With PET-MAD-S 1.6+D3(BJ) (machine-learned potential), we obtain for monoclinic CaIn$_2$TeS$_3$ (C2, #5) (remark: doubtful: the cell and its end members may not have kept one structure) an E$_{mix}$ (ref. CaIn$_2$Te$_4$ and CaIn$_2$S$_4$, both I422) of 25.47 meV/atom.
With PBEsol, we obtain for monoclinic CaIn$_2$Te$_3$S (C2, #5) (remark: doubtful: the cell and its end members may not have kept one structure) an E$_{mix}$ (ref. CaIn$_2$Te$_4$ and CaIn$_2$S$_4$, both I422) of 31.72 meV/atom.